Computed values

Ca2InGe2 (P4/mbm) / r2SCAN meta-GGA / reflectivity at 450 nm: 49 % / reflectivity at 550 nm: 48 % / reflectivity at 633 nm: 49 % / reflectivity at 650 nm: 50 %
SrPd2SnBi (P4/nmm) / r2SCAN meta-GGA / reflectivity at 450 nm: 29 % / reflectivity at 550 nm: 58 % / reflectivity at 633 nm: 67 % / reflectivity at 650 nm: 67 %
BaMg2Zn2 (I4/mmm) / r2SCAN meta-GGA / reflectivity at 450 nm: 65 % / reflectivity at 550 nm: 69 % / reflectivity at 633 nm: 68 % / reflectivity at 650 nm: 68 %
Sc3NiIr2Sn3 (P-62m) / r2SCAN meta-GGA / reflectivity at 450 nm: 46 % / reflectivity at 550 nm: 46 % / reflectivity at 633 nm: 50 % / reflectivity at 650 nm: 51 %
Nb2PdSe4S2 (C2/m) / r2SCAN+rVV10 / reflectivity at 450 nm: 39 % / reflectivity at 550 nm: 38 % / reflectivity at 633 nm: 38 % / reflectivity at 650 nm: 37 %
AgAuZn (Cm) / r2SCAN meta-GGA / reflectivity at 450 nm: 64 % / reflectivity at 550 nm: 74 % / reflectivity at 633 nm: 85 % / reflectivity at 650 nm: 87 %
Cu2Au4ZnIn (R-3m) / r2SCAN meta-GGA / reflectivity at 450 nm: 53 % / reflectivity at 550 nm: 57 % / reflectivity at 633 nm: 84 % / reflectivity at 650 nm: 87 %
La6Mg2ON (Fm-3m) / r2SCAN+rVV10 / reflectivity at 450 nm: 56 % / reflectivity at 550 nm: 63 % / reflectivity at 633 nm: 65 % / reflectivity at 650 nm: 64 %
Ti4Ta2C5 (C2/m) / r2SCAN meta-GGA / reflectivity at 450 nm: 44 % / reflectivity at 550 nm: 48 % / reflectivity at 633 nm: 50 % / reflectivity at 650 nm: 50 %
Li4Ba3Sb4 (Immm) / r2SCAN+rVV10 / reflectivity at 450 nm: 41 % / reflectivity at 550 nm: 36 % / reflectivity at 633 nm: 32 % / reflectivity at 650 nm: 31 %
Ba4AgP (P4/mmm) / r2SCAN meta-GGA / reflectivity at 450 nm: 37 % / reflectivity at 550 nm: 23 % / reflectivity at 633 nm: 19 % / reflectivity at 650 nm: 18 %
Sr6Au5 (Immm) / r2SCAN meta-GGA / reflectivity at 450 nm: 22 % / reflectivity at 550 nm: 59 % / reflectivity at 633 nm: 68 % / reflectivity at 650 nm: 70 %
Ca2PtB10 (Pbam) / r2SCAN meta-GGA / reflectivity at 450 nm: 44 % / reflectivity at 550 nm: 41 % / reflectivity at 633 nm: 42 % / reflectivity at 650 nm: 42 %
Ca3YIn4 (P4/mmm) / r2SCAN meta-GGA / reflectivity at 450 nm: 60 % / reflectivity at 550 nm: 63 % / reflectivity at 633 nm: 59 % / reflectivity at 650 nm: 59 %
Hf5TiIn4 (P4/mmm) / r2SCAN meta-GGA / reflectivity at 450 nm: 47 % / reflectivity at 550 nm: 49 % / reflectivity at 633 nm: 49 % / reflectivity at 650 nm: 49 %
Li2PtH2 (Immm) / r2SCAN meta-GGA / reflectivity at 450 nm: 58 % / reflectivity at 550 nm: 63 % / reflectivity at 633 nm: 64 % / reflectivity at 650 nm: 64 %
Mg5Pt6Zn (Immm) / r2SCAN meta-GGA / reflectivity at 450 nm: 58 % / reflectivity at 550 nm: 66 % / reflectivity at 633 nm: 68 % / reflectivity at 650 nm: 69 %
YPd2Al9 (I41/amd) / r2SCAN meta-GGA / reflectivity at 450 nm: 67 % / reflectivity at 550 nm: 66 % / reflectivity at 633 nm: 69 % / reflectivity at 650 nm: 70 %
ZrMn3Rh4 (Im-3m) / r2SCAN meta-GGA / reflectivity at 450 nm: 49 % / reflectivity at 550 nm: 52 % / reflectivity at 633 nm: 50 % / reflectivity at 650 nm: 51 %
Ru2Zn2Ge (P4/mbm) / r2SCAN meta-GGA / reflectivity at 450 nm: 46 % / reflectivity at 550 nm: 42 % / reflectivity at 633 nm: 46 % / reflectivity at 650 nm: 47 %
CoNiCu (P3m1) / r2SCAN meta-GGA / reflectivity at 450 nm: 61 % / reflectivity at 550 nm: 67 % / reflectivity at 633 nm: 70 % / reflectivity at 650 nm: 70 %
Hf6CO (P-31c) / r2SCAN meta-GGA / reflectivity at 450 nm: 49 % / reflectivity at 550 nm: 48 % / reflectivity at 633 nm: 48 % / reflectivity at 650 nm: 48 %
Y6Ge3SeS2 (C2/m) / r2SCAN meta-GGA / reflectivity at 450 nm: 33 % / reflectivity at 550 nm: 33 % / reflectivity at 633 nm: 37 % / reflectivity at 650 nm: 38 %
Y2GeS (I41/amd) / r2SCAN meta-GGA / reflectivity at 450 nm: 35 % / reflectivity at 550 nm: 35 % / reflectivity at 633 nm: 37 % / reflectivity at 650 nm: 38 %